Within r²SCAN+rVV10, LiHgIn3Sb4 (P-43m, cubic) is found to have an energy of formation of -0.2 eV per atom. Within DFT (r2SCAN), Ba3Sr4Gd3Lu3NiTe12 (R3, rhombohedral) is found to have an energy of formation of -1.7 eV per atom.